Simulation summary

Li3Ti3V5Co8Si8 in Pmm2; r2SCAN; calculated band-gap energy 0.83 eV
Ta6AlBi in P4/mmm; r2SCAN; crystal density 14.02 g/cm³; formation energy with respect to competing phases 60 meV per atom; atomisation energy per atom 6.76 eV atom⁻¹; DOS at E$_{F}$ 0.64 per eV per atom
NaSr$_{4}$O$_{4}$F in I4/m, (001)-oriented surface; r2SCAN; surface energy 0.58 J/m²
NaNi$_{2}$SnTe$_{2}$ in P6$_{3}$/mmc; r2SCAN; ΔE$_{f}$ -0.45 eV atom⁻¹
ZnW$_{6}$O$_{12}$ in R$\bar{3}$, (3$\bar{2}$$\bar{1}$2)-oriented surface; r2SCAN; electron work function 4.17 eV
Li$_{4}$MgN$_{2}$ in C2/m; HSE06; calculated minimum direct band gap 2.40 eV
LiTa$_{3}$Os$_{4}$ in R$\bar{3}$m, (0001)-oriented surface; r2SCAN; surface energy 3.02 J/m²
Ca$_{2}$Bi$_{2}$O$_{7}$ in C2/c, (11$\bar{1}$)-oriented surface; r2SCAN (remark: may be polar); surface energy 1.00 J/m²
Mg$_{3}$Sc$_{2}$Al$_{8}$Te$_{8}$S$_{10}$ in P$\bar{3}$m1, (0001)-oriented surface; HSE06, as a correction to r2SCAN+rVV10; ionisation energy (IE) of the most stable crystal face calculated with HSE06 7.69 eV; electron affinity (EA) from the HSE06 hybrid functional 5.10 eV
NiAs-type MgSe in P63/mmc; r2SCAN; calculated minimum direct band gap 0.96 eV [measured: MgSe (zinc blende, F-43m): band gap = 4.05 eV (300 K)]
ordered Mg$_{0.2}$Hg$_{0.8}$Se$_{0.2}$S$_{0.8}$ in I$\bar{4}$; r2SCAN; ΔE$_{f}$ -0.50 eV atom⁻¹
LiYMg$_{7}$Zn$_{15}$N$_{16}$ in P3m1; r2SCANh; volume per atom 10.9 A^3/atom
HfNb3Se2 in P4mm; r2SCAN+rVV10; magnetic moment per atom 0.00 Bohr magnetons per atom
orthorhombic Sc$_{2}$Mo$_{3}$O$_{12}$, (100)-oriented surface; r2SCAN; surface energy 0.37 J/m²
Hf$_{3}$TiWC$_{4}$ in Cm, (40$\bar{1}$)-oriented surface; r2SCAN; surface energy 1.93 J/m²
B5AsP4 in I-4m2, (100) surface; r2SCAN+rVV10; surface energy 2.18 J/m²